Computed values

At the r²SCAN+rVV10, for the best-conducting or the mean polarisation level, Ni₃TeSe [P2₁/m] (remark: above a zero of ε1 at 2.91 eV that is too damped to count) shows a lowest plasmon energy (best-conducting or mean polarization) of 18.58 eV.

According to r²SCAN, for the best-conducting or the mean polarisation, Nb₃WTe₂S₆ [Imm2] (remark: above a zero of ε1 at 0.90 eV that is too damped to count) has a lowest plasmon energy (best-conducting or mean polarization) of 20.91 eV.

At the r²SCAN, for the best-conducting or the mean polarisation level, TlNbS2 [P-6m2] (remark: above a zero of ε1 at 0.37 eV that is too damped to count) shows a lowest plasmon energy (best-conducting or mean polarization) of 19.59 eV.

At the r²SCAN, for the best-conducting or the mean polarisation level, SmPdZn [P6̄2m] (remark: above a zero of ε1 at 2.73 eV that is too damped to count) shows a lowest plasmon energy (best-conducting or mean polarization) of 12.56 eV.

At the r²SCAN, for the best-conducting or the mean polarisation level, ErWC2 [Pnma] (remark: above a zero of ε1 at 1.28 eV that is too damped to count) shows a lowest plasmon energy (best-conducting or mean polarization) of 17.38 eV.

At the r²SCAN, for the best-conducting or the mean polarisation level, rocksalt ZrSe [Fm3̄m] shows a lowest plasmon energy (best-conducting or mean polarization) of 3.65 eV.

According to r²SCAN, for the best-conducting or the mean polarisation, Cr₅Se₆S₂ [C2/m] (wavelength: 633, thickness: 10) (remark: above a zero of ε1 at 0.48 eV that is too damped to count) has a lowest plasmon energy (best-conducting or mean polarization) of 20.45 eV.

At the r²SCAN, for the best-conducting or the mean polarisation level, Li₂Sr₃Nb₄O₁₃ [I4/mmm] shows a lowest plasmon energy (best-conducting or mean polarization) of 1.78 eV.

According to r²SCAN, for the best-conducting or the mean polarisation, Ca₃Ni₄As₄ [Immm] (remark: above a zero of ε1 at 0.81 eV that is too damped to count) has a lowest plasmon energy (best-conducting or mean polarization) of 16.16 eV.

According to r²SCAN, for the best-conducting or the mean polarisation, NdGeSi [Imma] has a lowest plasmon energy (best-conducting or mean polarization) of 14.72 eV.

According to r²SCAN, for the best-conducting or the mean polarisation, WFe₂₂B₆ [F4̄3m] (remark: above a zero of ε1 at 0.88 eV that is too damped to count) has a lowest plasmon energy (best-conducting or mean polarization) of 22.50 eV.

According to r²SCAN+rVV10, for the best-conducting or the mean polarisation, In₅Te₃ [Cmcm] (remark: above a zero of ε1 at 0.77 eV that is too damped to count) has a lowest plasmon energy (best-conducting or mean polarization) of 12.76 eV.

At the r²SCAN, for the best-conducting or the mean polarisation level, Ti₂Te [C2/m] (remark: above a zero of ε1 at 0.76 eV that is too damped to count) shows a lowest plasmon energy (best-conducting or mean polarization) of 17.86 eV.

At the r²SCAN, for the best-conducting or the mean polarisation level, Tb₅Tl₃ [I4/mcm] (remark: above a zero of ε1 at 0.54 eV that is too damped to count) shows a lowest plasmon energy (best-conducting or mean polarization) of 12.68 eV.

At the r²SCAN, for the best-conducting or the mean polarisation level, TiNb₂C [Cmmm] (remark: above a zero of ε1 at 1.59 eV that is too damped to count) shows a lowest plasmon energy (best-conducting or mean polarization) of 11.20 eV.

At the r²SCAN, for the best-conducting or the mean polarisation level, YCoC2 [Amm2] (remark: above a zero of ε1 at 0.44 eV that is too damped to count) shows a lowest plasmon energy (best-conducting or mean polarization) of 15.72 eV.

According to r²SCAN, for the best-conducting or the mean polarisation, Tm₆Ni₂Pb [Immm] (wavelength: 430, thickness: 10) (remark: above a zero of ε1 at 1.34 eV that is too damped to count) has a lowest plasmon energy (best-conducting or mean polarization) of 13.66 eV.

According to r²SCAN, for the best-conducting or the mean polarisation, NdAuGa₃ [I4mm] (remark: above a zero of ε1 at 0.58 eV that is too damped to count) has a lowest plasmon energy (best-conducting or mean polarization) of 13.61 eV.

At the r²SCAN, for the best-conducting or the mean polarisation level, Y3Zr2N4 [C2/m] (remark: above a zero of ε1 at 1.63 eV that is too damped to count) shows a lowest plasmon energy (best-conducting or mean polarization) of 13.41 eV.

At the r²SCAN+rVV10, for the best-conducting or the mean polarisation level, RbSn2Sb2 [C2/m] (remark: above a zero of ε1 at 0.85 eV that is too damped to count) shows a lowest plasmon energy (best-conducting or mean polarization) of 11.56 eV.

At the r²SCAN+rVV10, for the best-conducting or the mean polarisation level, NdFe₂Al [Pmma] (remark: above a zero of ε1 at 0.60 eV that is too damped to count) shows a lowest plasmon energy (best-conducting or mean polarization) of 13.88 eV.

At the r²SCAN, for the best-conducting or the mean polarisation level, SrLaCuSi₃ [Fmmm] (remark: above a zero of ε1 at 0.74 eV that is too damped to count) shows a lowest plasmon energy (best-conducting or mean polarization) of 13.57 eV.

According to r²SCAN, for the best-conducting or the mean polarisation, NbTeSe [R3m] (remark: above a zero of ε1 at 0.68 eV that is too damped to count) has a lowest plasmon energy (best-conducting or mean polarization) of 7.56 eV.

At the r²SCAN, for the best-conducting or the mean polarisation level, TmFe5B2 [Immm] (remark: above a zero of ε1 at 0.88 eV that is too damped to count) shows a lowest plasmon energy (best-conducting or mean polarization) of 18.78 eV.

At the PBEsol, for the best-conducting or the mean polarisation level, YAu₂Si₂ [I4/mmm] (wavelength: 633, thickness: 10) (remark: above a zero of ε1 at 1.55 eV that is too damped to count) shows a lowest plasmon energy (best-conducting or mean polarization) of 14.94 eV.

According to r²SCAN, for the best-conducting or the mean polarisation, Fe₂CoB₂ [Cmmm] (remark: above a zero of ε1 at 1.81 eV that is too damped to count) has a lowest plasmon energy (best-conducting or mean polarization) of 22.87 eV.

According to r²SCAN+rVV10, for the best-conducting or the mean polarisation, Ca₅Au₄ [P2₁/c] (remark: above a zero of ε1 at 3.24 eV that is too damped to count) has a lowest plasmon energy (best-conducting or mean polarization) of 9.03 eV.

At the r²SCAN+rVV10, for the best-conducting or the mean polarisation level, RbSrNb₂O₆ [P4/mmm] shows a lowest plasmon energy (best-conducting or mean polarization) of 1.79 eV.

According to r²SCAN+rVV10, for the best-conducting or the mean polarisation, Bi3AsSe2 [C2/c] has a lowest plasmon energy (best-conducting or mean polarization) of 7.17 eV.

According to PBEsol, for the best-conducting or the mean polarisation, TiPtZn₂ [Fm3̄m] (wavelength: 300, thickness: 10) (remark: above a zero of ε1 at 0.61 eV that is too damped to count) has a lowest plasmon energy (best-conducting or mean polarization) of 14.99 eV.

At the r²SCAN, for the best-conducting or the mean polarisation level, Ta₂B [I4/mcm] (remark: above a zero of ε1 at 2.12 eV that is too damped to count) shows a lowest plasmon energy (best-conducting or mean polarization) of 22.75 eV.

At the r²SCAN, for the best-conducting or the mean polarisation level, TbZnSn₂ [P4/nmm] (remark: above a zero of ε1 at 1.53 eV that is too damped to count) shows a lowest plasmon energy (best-conducting or mean polarization) of 14.04 eV.